{"formula": "the gas-phase dissociative ionization e⁻ + MoO2(NMe2) → MoO2 + NMe2⁺ + 2 e⁻", "xc": "PBE0-D3(BJ)//ωB97X-D3(BJ)", "remark": "not checked against measurements; a ground state's spin is unsure; the ion is taken intact, though it has a lower isomer", "thermochemical threshold at 0 K [eV]": 12.48}
{"formula": "amorphous In-Ga oxide (In:Ga = 3:1)", "case": "O atom (bonded to 3 In and 1 Ga; 2.64 Å from the defect) at an O vacancy (charge +2; the missing O was bonded to 1 In and 2 Ga; nearest metals Ga at 2.1 Å, In at 2.3 Å, Ga at 2.8 Å, In at 3.4 Å and Ga at 3.4 Å)", "xc": "DFT (r2SCAN)", "remark": "not checked against measurements; a learned potential made the glass; includes a lasting rearrangement of the glass; without the cell's charged background, about 0.2 eV higher per unit of positive charge; with the core hole its sign may differ", "initial-state ΔBE(O 1s) vs. the O mean in the defect-free film [eV]": 0.54, "initial-state O 1s core-level binding energy shift relative to the same atom in the defect-free structure [eV]": 0.35}
{"formula": "bare W(110)", "case": "Si atom (in C6H15O3Si; bonded to 3 O, and to W of the surface) of reacted Si(OEt)4 (split into C6H15O3Si (on W) and C2H5O (on W)), coverage 0.88 per nm²", "xc": "PBEsol ΔSCF on r2SCAN+rVV10 geometries", "remark": "not checked against measurements; other products may be lower", "core-level Si 2p3/2 binding-energy shift (relative to Si bonded to 4 O in gaseous Si(OEt)4, after adding the adsorbate-free surface's work function) [eV]": -1.38}
{"formula": "gas-phase bond fission of SiF2(OSiH3) yielding SiF(OSiH3) + F", "xc": "r2SCAN-D4//ωB97X-D3(BJ)", "remark": "not checked against measurements", "bond dissociation energy (BDE) at 0 K [eV]": 4.84}
{"formula": "Ruddlesden–Popper (RP) compound Sr4Ti3O10", "case": "(001) film at +2% biaxial strain, space group Aea2, the ideal Ruddlesden-Popper cell's axes a ≤ b", "xc": "PBEsol on r2SCAN+rVV10 geometries", "remark": "this method missed its lab check", "a-axis high-frequency permittivity ε∞": 5.40, "bb component of the electronic dielectric tensor": 5.40, "ε∞ along c": 5.45}
{"formula": "the reaction CH3C(CH2)NC* + O* → CH3C(CH)NC* + OH* on Ni(111)", "xc": "RPBE//rev-vdW-DF2", "remark": "not checked against measurements", "energy of reaction with all species adsorbed separately [eV]": -0.05}
{"formula": "amorphous In-Ga-Zn oxide (In:Ga:Zn = 4:2:3)", "case": "In atom (neighbours O at 2.06, 2.14, 2.20 and 2.21 Å; nearest metal Ga at 2.97 Å; 1.89 Å from the defect) with the most spin in its sphere at an O vacancy (charge +1; the missing O was bonded to 1 In and 2 Ga; nearest metals Ga at 1.8 Å, In at 1.9 Å, Ga at 2.9 Å, In at 3.0 Å and Zn at 3.3 Å)", "xc": "DFT (r2SCAN)", "remark": "a learned potential made the glass; this form is never the stable one in HSE06", "s-projected atomic spin population (PAW sphere) [electrons]": 0.091, "l = 1 projected spin population in the atom's PAW augmentation sphere [electrons]": 0.073, "l = 2 spin population in the atom's PAW augmentation sphere [electrons]": 0.007}
{"formula": "interstitial F in amorphous In-Ga-Zn oxide (In:Ga:Zn = 2:1:2)", "case": "at a site where it rests at charge -1 as a fluoride ion, with F bonded to Zn at 2.03 Å, In at 2.26 Å, Zn at 2.48 Å, Fermi level at the conduction band minimum, against ½F2", "xc": "DD-PBE0", "remark": "a learned potential made the glass; not checked against measurements; one site in one model", "E_form, charge state -1 [eV]": -3.25}